Simulation summary

We ran revPBE on SnSiO4 (Cmmm, no. 65) and found that its formation energy is -1.71 eV per atom.
We ran PBEsol on Co3Nb2Ta (P4/mmm, no. 123) (ferromagnetic) and found that its formation energy is -0.05 eV per atom.
When ScInAsCl (R3m, no. 160) is calculated with r2SCAN (remark: doubtful: it includes the strain energy of another functional's geometry), the formation energy is -1.03 eV per atom.
We ran PBEsol on Ga2ScN3 (P3m1, no. 156) and found that its formation energy is -0.95 eV per atom.
We ran revPBE on Ag2PbO2 (C2/c) and found that its formation energy is -0.52 eV per atom.
We ran r2SCAN on TiTa2NbSi8 (Pmm2) and found that its formation energy is -0.35 eV per atom.
When Nb5HfN6 (R32, no. 155) is calculated with PW91 (remark: doubtful: it includes the strain energy of another functional's geometry), the formation energy is -1.45 eV per atom.
We ran PBEsol on NbTiCa2O6 (P4/mmm, no. 123) and found that its formation energy is -3.06 eV per atom.
When BeGeBi2 (P3m1, no. 156) is calculated with PET-OMAD-S (machine-learned potential), the formation energy is 0.28 eV per atom.
When Ga2InP3 (Imm2, no. 44) is calculated with PBEsol (remark: doubtful: it includes the strain energy of another functional's geometry), the formation energy is -0.32 eV per atom.
We ran LDA on Mo2S3Te (Imm2, no. 44) (remark: doubtful: it includes the strain energy of another functional's geometry) and found that its formation energy is -0.85 eV per atom.
When ReSeTe (P63mc, no. 186) is calculated with PBE+D3(BJ), the formation energy is 0.07 eV per atom.
When Pt2YKSb2 (Pmm2, no. 25) is calculated with PET-MAD-S 1.6 (machine-learned potential), the formation energy is -0.79 eV per atom.
When AlIn7Sb7As (Pm, no. 6) is calculated with PBEsol, the formation energy is -0.08 eV per atom.
We ran PBEsol on Sn4Ag3 (I4/mmm, no. 139) and found that its formation energy is 0.01 eV per atom.
When In3Au2Sb (R3m, no. 160) is calculated with SCAN (remark: doubtful: it includes the strain energy of another functional's geometry), the formation energy is -0.30 eV per atom.
We ran PET-MAD-S 1.6 (machine-learned potential) on RbNaTiF6 (F-43m) and found that its formation energy is -3.52 eV per atom.
We ran MACE-MPA-0 (machine-learned potential) on LaCuOSe (P4/nmm) and found that its formation energy is -2.10 eV per atom.
We ran PBE+U on V6Fe4Cu2O17 (Cm, no. 8) and found that its formation energy is -1.93 eV per atom.
We ran r2SCAN on Ta3CP2 (R32, no. 155) and found that its formation energy is -0.59 eV per atom.
We ran PBE+U on Ni5Co12Eu2 (R-3m, no. 166) and found that its formation energy is 0.06 eV per atom.
We ran r2SCAN on La2TiScO6 (P4/mmm) (remark: doubtful: it includes the strain energy of another functional's geometry) and found that its formation energy is -3.59 eV per atom.
We ran PBE on NbTaLi2Se6 (R3, no. 146) and found that its formation energy is -0.83 eV per atom.
We ran PBE on PtPdSe2 (P-3m1, no. 164) and found that its formation energy is -0.18 eV per atom.
When Ga3PdSm (I-4m2, no. 119) is calculated with MACE-MPA-0 (machine-learned potential), the formation energy is -0.69 eV per atom.
We ran LDA on CdCaSSe (Pmm2, no. 25) and found that its formation energy is -1.21 eV per atom.
We ran PBE+U on GaFeSr2O5 (Fmmm, no. 69) and found that its formation energy is -2.56 eV per atom.
We ran PET-OMat-S (machine-learned potential) on Al6CoRu3 (P3m1, no. 156) and found that its formation energy is -0.42 eV per atom.
We ran revTPSS on Ba5Bi3 (P63/mcm) (remark: doubtful: it includes the strain energy of another functional's geometry) and found that its formation energy is -0.95 eV per atom.
When In2PSb (R3m, no. 160) is calculated with r2SCAN, the formation energy is -0.25 eV per atom.
We ran PBE on TmMnB4 (Pbam) and found that its formation energy is -0.68 eV per atom.
We ran PBEsol on AlGaY6C2 (P4/mmm, no. 123) and found that its formation energy is -0.49 eV per atom.